| Compound | Case | Method | Remark | Result |
|---|---|---|---|---|
| amorphous InGaZnO4 (cooled at 270 K/ps) | In atom (with a share of the trapped electrons; neighbours O at 2.05, 2.21, 2.23, 2.26 and 2.39 Å; nearest metal In at 2.83 Å; 3.67 Å from the defect) at interstitial H (charge -1; as a hydroxyl; nearest metals Ga at 2.5 Å, In at 2.7 Å, Zn at 3.0 Å, In at 3.4 Å and In at 3.5 Å) | r2SCAN | such values missed their lab check, which had only other elements; a learned potential made the glass; it may ionize in a larger cell; metals trap two of the electrons, and in HSE06 such forms are almost never as stable as charge +1 | ¹¹⁵In nuclear quadrupole coupling constant (C_Q) -247 MHz; η (EFG) 0.27 |
| amorphous InGaZnO_x (In/Ga/Zn molar ratio 4/2/3) | In atom (neighbours O at 2.07, 2.09, 2.16 and 2.39 Å; H at 1.82 Å; nearest metal Zn at 3.03 Å; 1.82 Å from the defect) at interstitial H (charge -1; as H on metal; nearest metals In at 1.8 Å, Ga at 2.3 Å, Ga at 2.7 Å, Zn at 2.8 Å and Zn at 3.0 Å) | LAK on r2SCAN geometries | such values missed their lab check, which had only other elements; a learned potential made the glass; usually not the lowest form at this charge | ¹¹⁵In nuclear quadrupole coupling constant (C_Q) 241 MHz; η (EFG) 0.22 |
| amorphous InGaZnO_x (In/Ga/Zn molar ratio 3/1/2) | In atom (bonded to 6 O at 2.11 to 2.49 Å), quenched structure 4, no defects | r2SCAN | such values missed their lab check, which had only other elements; a learned potential made the glass | ¹¹⁵In nuclear quadrupole coupling constant (C_Q) -185 MHz; η (EFG) 0.73 |
| amorphous InGaZnO_x (In/Ga/Zn molar ratio 2/1/1) | In atom (bonded to 5 O; to 6 O without the defect; 2.47 Å from the defect) at an O vacancy (charge +2; the missing O was bonded to 2 In and 2 Zn; nearest metals Zn at 2.2 Å, Zn at 2.4 Å, In at 2.5 Å, In at 2.7 Å and Ga at 2.9 Å) | HSE06 on r2SCAN geometries | such values missed their lab check, which had only other elements; a learned potential made the glass; includes a lasting rearrangement of the glass | ¹¹⁵In nuclear quadrupole coupling constant (C_Q) 341 MHz |
| amorphous InGaZnO_x (In/Ga/Zn molar ratio 10/1/1) | In atom (bonded to 6 O; 2.91 Å from the defect) at interstitial H (charge +1; as a hydroxyl; nearest metals Zn at 2.2 Å, In at 2.6 Å, In at 2.7 Å, In at 2.8 Å and In at 2.9 Å) | LAK on r2SCAN geometries | such values missed their lab check, which had only other elements; a learned potential made the glass | ¹¹⁵In nuclear quadrupole coupling constant (C_Q) 187 MHz |
| amorphous In-Zn-O with In:Zn = 1:1 | In atom (bonded to 5 O and 1 H; to 6 O without the defect; 1.98 Å from the defect) at an O vacancy holding one H (charge +1; as H on metal; the missing O was bonded to 3 In and 1 Zn; nearest metals Zn at 1.9 Å, In at 2.2 Å, In at 2.6 Å, In at 2.7 Å and Zn at 2.7 Å) | LAK on r2SCAN geometries | such values missed their lab check, which had only other elements; a learned potential made the glass | ¹¹⁵In nuclear quadrupole coupling constant (C_Q) -115 MHz |
| amorphous In-Ga oxide (In:Ga = 3:1) | In atom (bonded to 6 O; 3.64 Å from the defect) at an O vacancy (charge +2; the missing O was bonded to 3 In and 1 Ga; nearest metals Ga at 1.9 Å, In at 2.3 Å, In at 2.5 Å, In at 2.5 Å and In at 3.4 Å) | r2SCAN | such values missed their lab check, which had only other elements; a learned potential made the glass; includes a lasting rearrangement of the glass | ¹¹⁵In nuclear quadrupole coupling constant (C_Q) 68 MHz; η (EFG) 0.80 |
| amorphous In-Zn-O with In:Zn = 2:1 | In atom (bonded to 6 O; 3.62 Å from the defect) at an O vacancy holding one H (charge +1; as H on metal; the missing O was bonded to 4 In; nearest metals In at 2.1 Å, In at 2.2 Å, In at 2.6 Å, In at 3.0 Å and In at 3.5 Å) | HSE06 on r2SCAN geometries | such values missed their lab check, which had only other elements; a learned potential made the glass; the sign means little, as η is near 1 | ¹¹⁵In nuclear quadrupole coupling constant (C_Q) -59 MHz |
| amorphous InGaZnO_x (In/Ga/Zn molar ratio 4/1/1) | In atom (bonded to 5 O at 2.01 to 2.25 Å), quenched structure 1, no defects | r2SCAN with semicore states | such values missed their lab check, which had only other elements; a learned potential made the glass; the sign means little, as η is near 1 | ¹¹⁵In nuclear quadrupole coupling constant (C_Q) 358 MHz |
| amorphous InGaZnO_x (In/Ga/Zn molar ratio 1/1/2) | In atom (bonded to 6 O at 2.12 to 2.48 Å), quenched structure 2, no defects | LAK on r2SCAN geometries | such values missed their lab check, which had only other elements; a learned potential made the glass | ¹¹⁵In nuclear quadrupole coupling constant (C_Q) -110 MHz |